Calculated properties

formula, space group, functional, result, experiment
Rb3HoY2Se6, C2/m, r2SCAN+rVV10 shifted to the HSE06 gap, refractive index at 589 nm (perpendicular to the ab plane) 2.30; refractive index at 589 nm (along a) 2.43; refractive index at 589 nm (along b) 2.43, -
Ni5(SeO3)4Br2, P-1, r2SCAN+U shifted to the HSE06 gap, refractive index at 589 nm (at 35° from c) 1.97; refractive index at 589 nm (at 58° from c) 1.99; refractive index at 589 nm (at 40° from a) 2.03, -
YZrSbO6, P-31c, r2SCAN shifted to the HSE06 gap, refractive index at 589 nm (across c) 1.99; refractive index at 589 nm (along c) 1.88, -
Ba2Pd(OH)6, P2_1/c, r2SCAN shifted to the HSE06 gap, refractive index at 589 nm (at 10° from a) 1.78; refractive index at 589 nm (along b) 1.81; refractive index at 589 nm (nearly perpendicular to the ab plane) 1.84, -
HgCd(SCN)4, I-4, r2SCAN shifted to the HSE06 gap, refractive index at 589 nm (across c) 2.13; refractive index at 589 nm (along c) 1.84, "refractive index = 1.924 (at 1060 nm, in the basal plane, 300 K), refractive index = 1.728 (at 1060 nm, along c, 300 K)"
LaVSe4, P-1, r2SCAN+rVV10 shifted to the HSE06 gap, refractive index at 589 nm (nearly perpendicular to the ab plane) 3.11; refractive index at 589 nm (at 14° from a) 3.46; refractive index at 589 nm (at 10° from b) 3.77, -
Pb2V3O9, Cc, r2SCAN+U shifted to the HSE06 gap, refractive index at 589 nm (nearly perpendicular to the ab plane) 2.26; refractive index at 589 nm (at 3° from a) 2.27; refractive index at 589 nm (along b) 2.31, -
RbTbO2, R-3m, r2SCAN shifted to the HSE06 gap, refractive index at 589 nm (across c) 1.89; refractive index at 589 nm (along c) 1.82, -
CaGd4O7, P-1, r2SCAN shifted to the HSE06 gap, refractive index at 589 nm (at 50° from b) 1.97; refractive index at 589 nm (at 32° from c) 2.01; refractive index at 589 nm (nearly perpendicular to the bc plane) 2.02, -
SrCu2Se2, Fddd, r2SCAN shifted to the HSE06 gap, refractive index at 589 nm (along a) 3.19; refractive index at 589 nm (along b) 2.93; refractive index at 589 nm (along c) 3.28, -
SrV3O7, Pmmn, r2SCAN+U shifted to the HSE06 gap, refractive index at 589 nm (along a) 1.87; refractive index at 589 nm (along b) 1.92; refractive index at 589 nm (along c) 2.11, -
Cs3NaHg2H8, P-3m1, r2SCAN shifted to the HSE06 gap, refractive index at 589 nm (across c) 1.91; refractive index at 589 nm (along c) 1.90, -
RbPbLaBr6, P-31c, r2SCAN shifted to the HSE06 gap + spin-orbit coupling, refractive index at 589 nm (across c) 1.89; refractive index at 589 nm (along c) 1.84, -
Sr2Ag(BO3)2, C2/m, r2SCAN shifted to the HSE06 gap, refractive index at 589 nm (at 9° from a) 1.79; refractive index at 589 nm (nearly perpendicular to the ab plane) 2.10; refractive index at 589 nm (along b) 10.72, -
Ag2Mg2SeO6, C2/m, r2SCAN shifted to the HSE06 gap, refractive index at 589 nm (at 14° from a) 1.96; refractive index at 589 nm (at 10° from c) 2.01; refractive index at 589 nm (along b) 2.01, -
NaSmTe2, R-3m, r2SCAN+rVV10 shifted to the HSE06 gap, refractive index at 589 nm (across c) 3.08; refractive index at 589 nm (along c) 2.77, -